Computed values

r2SCAN meta-GGA predicts that Eu3Rh2B2N3 in I4/mmm, no. 139 has an unscreened intraband plasma energy of 3.44 eV, a lowest unscreened intraband plasma energy over electric-field directions of 1.43 eV, a localised surface plasmon Q factor (−ε1/ε2) for 633 nm light of 0.04, a solar absorptance αs (opaque) of 52 %, a luminous transmittance T_lum for a 10 nm thin film of 43 % and a mean imaginary part of the interband dielectric function from 800 to 2500 nm of 15.
r2SCAN meta-GGA predicts that Sc3Pd2Zn7 in R-3m, no. 166 has an unscreened intraband plasma energy of 4.31 eV, a lowest unscreened intraband plasma energy over electric-field directions of 4.23 eV, a lowest bulk plasmon energy of 12.25 eV, a localised surface plasmon Q factor (−ε1/ε2) for 633 nm light of 0.74, a solar absorptance αs (opaque) of 34 % and a luminous transmittance T_lum for a 10 nm thin film of 44 %.
r2SCAN meta-GGA gives Zr3InB in Pm-3m, no. 221 an unscreened intraband plasma energy of 3.40 eV, a lowest bulk plasmon energy of 0.68 eV, a width Δ(ħω) of the transparency band above the plasmon of 0.07 eV, a solar absorptance αs (opaque) of 51 %, a luminous transmittance T_lum for a 10 nm thin film of 17 % and a mean imaginary part of the interband dielectric function from 800 to 2500 nm of 6.6.
r2SCAN meta-GGA predicts that NiIn4 in Im-3m has an unscreened intraband plasma energy of 7.63 eV, a lowest bulk plasmon energy of 11.84 eV, a localised surface plasmon Q factor (−ε1/ε2) for 633 nm light of 0.96, a solar absorptance αs (opaque) of 24 %, a luminous transmittance T_lum for a 10 nm thin film of 24 % and a mean imaginary part of the interband dielectric function from 800 to 2500 nm of 28.
r2SCAN meta-GGA predicts that CrPt8 in I4/mmm, no. 139 has an unscreened intraband plasma energy of 6.47 eV, a localised surface plasmon Q factor (−ε1/ε2) for 633 nm light of 0.72, a solar absorptance αs (opaque) of 24 %, a luminous transmittance T_lum for a 10 nm thin film of 17 %, a spectral extent of optical hyperbolicity of 0.00 eV and a mean imaginary part of the interband dielectric function from 800 to 2500 nm of 55.
r2SCAN meta-GGA gives CuAl2-type Mo2B an unscreened intraband plasma energy of 5.83 eV, a lowest unscreened intraband plasma energy over electric-field directions of 5.57 eV, a solar absorptance αs (opaque) of 39 %, a luminous transmittance T_lum for a 10 nm thin film of 15 %, a spectral extent of optical hyperbolicity of 0.00 eV and a mean imaginary part of the interband dielectric function from 800 to 2500 nm of 31.
r2SCAN meta-GGA gives Y2PdSi in Amm2, no. 38 an unscreened intraband plasma energy of 2.61 eV, a lowest unscreened intraband plasma energy over electric-field directions of 1.48 eV, a lowest bulk plasmon energy of 13.88 eV, a solar absorptance αs (opaque) of 47 %, a luminous transmittance T_lum for a 10 nm thin film of 28 % and a spectral extent of optical hyperbolicity of 0.00 eV.
r2SCAN meta-GGA gives La2MgGaN in P4/mmm an unscreened intraband plasma energy of 2.25 eV, a lowest unscreened intraband plasma energy over electric-field directions of 2.09 eV, a lowest bulk plasmon energy of 10.03 eV, a localised surface plasmon Q factor (−ε1/ε2) for 633 nm light of 0.06, a solar absorptance αs (opaque) of 49 % and a luminous transmittance T_lum for a 10 nm thin film of 29 %.
r2SCAN meta-GGA gives Pd3Pt4In in C2/m an unscreened intraband plasma energy of 4.58 eV, a lowest unscreened intraband plasma energy over electric-field directions of 4.12 eV, a lowest bulk plasmon energy of 23.77 eV, a localised surface plasmon Q factor (−ε1/ε2) for 633 nm light of 0.79, a solar absorptance αs (opaque) of 27 % and a luminous transmittance T_lum for a 10 nm thin film of 23 %.
r2SCAN meta-GGA gives Nb6MoRu in Pm-3, no. 200 an unscreened intraband plasma energy of 3.87 eV, a lowest bulk plasmon energy of 10.62 eV, a localised surface plasmon Q factor (−ε1/ε2) for 633 nm light of 0.11, a solar absorptance αs (opaque) of 31 %, a luminous transmittance T_lum for a 10 nm thin film of 11 % and a mean imaginary part of the interband dielectric function from 800 to 2500 nm of 70.
r2SCAN meta-GGA predicts that Zr9Ni2P4 in P4/mbm, no. 127 has an unscreened intraband plasma energy of 2.17 eV, a lowest unscreened intraband plasma energy over electric-field directions of 1.82 eV, a lowest bulk plasmon energy of 18.32 eV, a solar absorptance αs (opaque) of 46 %, a luminous transmittance T_lum for a 10 nm thin film of 27 % and a spectral extent of optical hyperbolicity of 0.00 eV.
r2SCAN meta-GGA predicts that Zr6CuAl in I4/mmm, no. 139 has an unscreened intraband plasma energy of 3.78 eV, a lowest unscreened intraband plasma energy over electric-field directions of 2.67 eV, a lowest bulk plasmon energy of 16.12 eV, a localised surface plasmon Q factor (−ε1/ε2) for 633 nm light of 0.31, a solar absorptance αs (opaque) of 40 % and a luminous transmittance T_lum for a 10 nm thin film of 26 %.
r2SCAN meta-GGA predicts that Ca3Au8Bi in P3m1, no. 156 has an unscreened intraband plasma energy of 3.40 eV, a lowest unscreened intraband plasma energy over electric-field directions of 3.16 eV, a lowest bulk plasmon energy of 9.30 eV, a localised surface plasmon Q factor (−ε1/ε2) for 633 nm light of 0.55, a solar absorptance αs (opaque) of 35 % and a luminous transmittance T_lum for a 10 nm thin film of 30 %.
r2SCAN meta-GGA gives NbCo4Cu in F-43m, no. 216 an unscreened intraband plasma energy of 3.76 eV, a lowest bulk plasmon energy of 13.93 eV, a localised surface plasmon Q factor (−ε1/ε2) for 633 nm light of 0.07, a solar absorptance αs (opaque) of 38 %, a luminous transmittance T_lum for a 10 nm thin film of 19 % and a mean imaginary part of the interband dielectric function from 800 to 2500 nm of 52.
r2SCAN meta-GGA gives Y6BSe5 in C2/m, no. 12 an unscreened intraband plasma energy of 3.97 eV, a lowest unscreened intraband plasma energy over electric-field directions of 3.85 eV, a lowest bulk plasmon energy of 16.54 eV, a solar absorptance αs (opaque) of 60 %, a luminous transmittance T_lum for a 10 nm thin film of 63 % and a spectral extent of optical hyperbolicity of 0.00 eV.
r2SCAN meta-GGA gives Ba5Sr2In5 in R-3m, no. 166 an unscreened intraband plasma energy of 1.65 eV, a lowest bulk plasmon energy of 9.13 eV, a localised surface plasmon Q factor (−ε1/ε2) for 633 nm light of 0.57, a solar absorptance αs (opaque) of 42 %, a luminous transmittance T_lum for a 10 nm thin film of 44 % and a spectral extent of optical hyperbolicity of 0.00 eV.
r2SCAN meta-GGA predicts that Nb4Rh5Ga in Pmmm, no. 47 has an unscreened intraband plasma energy of 5.61 eV, a lowest unscreened intraband plasma energy over electric-field directions of 3.80 eV, a lowest bulk plasmon energy of 12.68 eV, a localised surface plasmon Q factor (−ε1/ε2) for 633 nm light of 0.05, a solar absorptance αs (opaque) of 35 % and a luminous transmittance T_lum for a 10 nm thin film of 15 %.
r2SCAN meta-GGA gives CrMnB4 in Immm, no. 71 an unscreened intraband plasma energy of 3.59 eV, a lowest unscreened intraband plasma energy over electric-field directions of 3.48 eV, a solar absorptance αs (opaque) of 47 %, a luminous transmittance T_lum for a 10 nm thin film of 26 %, a spectral extent of optical hyperbolicity of 0.00 eV and a mean imaginary part of the interband dielectric function from 800 to 2500 nm of 28.
r2SCAN meta-GGA predicts that La4IrSn2 in C2/m, no. 12 has an unscreened intraband plasma energy of 2.32 eV, a lowest unscreened intraband plasma energy over electric-field directions of 1.99 eV, a lowest bulk plasmon energy of 11.92 eV, a solar absorptance αs (opaque) of 50 %, a luminous transmittance T_lum for a 10 nm thin film of 29 % and a spectral extent of optical hyperbolicity of 0.00 eV.
r2SCAN meta-GGA predicts that Pd7GaP2 in I4/mmm has an unscreened intraband plasma energy of 4.30 eV, a lowest unscreened intraband plasma energy over electric-field directions of 4.07 eV, a lowest bulk plasmon energy of 16.51 eV, a localised surface plasmon Q factor (−ε1/ε2) for 633 nm light of 0.36, a solar absorptance αs (opaque) of 40 % and a luminous transmittance T_lum for a 10 nm thin film of 25 %.
r2SCAN meta-GGA predicts that CaAlGe in P-6m2, no. 187 has an unscreened intraband plasma energy of 2.44 eV, a lowest unscreened intraband plasma energy over electric-field directions of 1.73 eV, a lowest bulk plasmon energy of 13.58 eV, a solar absorptance αs (opaque) of 54 %, a luminous transmittance T_lum for a 10 nm thin film of 29 % and a spectral extent of optical hyperbolicity of 0.00 eV.
r2SCAN meta-GGA gives Ta7W in R-3m, no. 166 an unscreened intraband plasma energy of 7.65 eV, a lowest bulk plasmon energy of 22.54 eV, a localised surface plasmon Q factor (−ε1/ε2) for 633 nm light of 0.16, a solar absorptance αs (opaque) of 34 %, a luminous transmittance T_lum for a 10 nm thin film of 36 % and a spectral extent of optical hyperbolicity of 0.00 eV.
r2SCAN meta-GGA predicts that PrPt2 in Fd-3m, no. 227 has an unscreened intraband plasma energy of 3.34 eV, a lowest bulk plasmon energy of 12.68 eV, a localised surface plasmon Q factor (−ε1/ε2) for 633 nm light of 0.02, a solar absorptance αs (opaque) of 39 %, a luminous transmittance T_lum for a 10 nm thin film of 16 % and a mean imaginary part of the interband dielectric function from 800 to 2500 nm of 46.
r2SCAN meta-GGA gives Ca3LaGa2 in Pmc21, no. 26 an unscreened intraband plasma energy of 1.69 eV, a lowest unscreened intraband plasma energy over electric-field directions of 1.51 eV, a lowest bulk plasmon energy of 11.11 eV, a localised surface plasmon Q factor (−ε1/ε2) for 633 nm light of 0.33, a solar absorptance αs (opaque) of 45 % and a luminous transmittance T_lum for a 10 nm thin film of 32 %.